compound & system & theory & remark & energy of reaction per attached molecule starting from the unfunctionalised substrate and the gas (negative if downhill) [eV] \\
\hline
(100) face of bare copper & ordered monolayer of the phosphonic acid C4H11O3P (R-PO(OH)2 → RPO3H* + ½ H2, R = butyl), molecules packed at 5.26 per nm², 2 to a cell & optB88-vdW on rev-vdW-DF2 geometries & not checked against measurements; a proton has passed between the heads, so the equation gives their average form & -2.23 \\